Task: estimate the DFT-LDA result for ordered CdS0.75Se0.125Te0.125 in No. 160 (remark: doubtful: it includes the strain energy of another functional's geometry).
Answer: formation energy per atom -0.58 eV/atom

Task: estimate the PET-OMat-S (machine-learned potential) result for HgCd4S2Se3 in R3m.
Answer: formation energy per atom -0.53 eV/atom

Task: estimate the revTPSS result for LaMn2Ga2 in No. 139 (remark: not the ground state; doubtful: it includes the strain energy of another functional's geometry).
Answer: formation energy per atom -0.23 eV/atom

Task: estimate the AM05 result for KNa2Sc3Se6 in No. 8.
Answer: formation energy per atom -1.54 eV/atom

Task: estimate the r2SCAN+D3(BJ)-ATM result for La2YF3Br6 in No. 12.
Answer: formation energy per atom -3.06 eV/atom

Task: estimate the r2SCAN+rVV10 result for Li8Po3Te in No. 221.
Answer: formation energy per atom -1.06 eV/atom

Task: estimate the HSE06 hybrid DFT result for Ta2Mo2CN in No. 164.
Answer: formation energy per atom -0.40 eV/atom

Q: What does DFT (PBEsol) give for MoGeO2 in No. 12 (remark: doubtful: it relaxed to a cell whose proportions differ from the given one's by over 8%)?
A: The formation energy per atom is -1.32 eV/atom.

Task: estimate the optB88-vdW result for CsGeSbCl6 in P312 (remark: doubtful: it includes the strain energy of another functional's geometry).
Answer: formation energy per atom -1.31 eV/atom

Q: What does vdW-DF2 give for AgCuCdGeS4 in I-4?
A: The formation energy per atom is -0.52 eV/atom.

Q: What does HSE06 hybrid DFT give for HfCu2Zn in No. 123?
A: The formation energy per atom is 0.05 eV/atom.

Task: estimate the PET-OMAD-S (machine-learned potential) result for CdAl4N4Te in R3m.
Answer: formation energy per atom -1.03 eV/atom

Task: estimate the HSE06 hybrid DFT result for A15 Ti3Ir in No. 223.
Answer: formation energy per atom -0.61 eV/atom

Q: What does PET-OMAD-S+D3(BJ) (machine-learned potential) give for Ca2SCl2 in No. 164?
A: The formation energy per atom is -2.48 eV/atom.

Task: estimate the DFT (PBEsol) result for CaNiCuSi in P63mc.
Answer: formation energy per atom -0.46 eV/atom

Q: What does DFT (PBEsol) give for MgZr2Al in No. 123?
A: The formation energy per atom is -0.20 eV/atom.

Task: estimate the r2SCAN meta-GGA result for SrCaAsCl in R3m.
Answer: formation energy per atom -1.93 eV/atom

Q: What does DFT-LDA give for Ga2SSe2 in No. 8?
A: The formation energy per atom is -0.66 eV/atom.

Task: estimate the r2SCAN meta-GGA result for Pt3B in No. 182.
Answer: formation energy per atom -0.19 eV/atom

Q: What does PBEsol+D3(BJ) give for ZnIn2SnP4 in No. 121?
A: The formation energy per atom is -0.15 eV/atom.

Task: estimate the HSE06 hybrid DFT result for YPt6B2 in No. 191 (remark: doubtful: it includes the strain energy of another functional's geometry).
Answer: formation energy per atom -0.84 eV/atom

Q: What does r2SCAN meta-GGA give for Mo3Ni in Pm-3n?
A: The formation energy per atom is 0.06 eV/atom.

Task: estimate the BEEF-vdW result for ZrSn2S2Se4 in No. 12 (remark: doubtful: it includes the strain energy of another functional's geometry).
Answer: formation energy per atom -0.64 eV/atom

Task: estimate the r2SCAN meta-GGA result for Ga4Al3PAs6 in No. 160.
Answer: formation energy per atom -0.54 eV/atom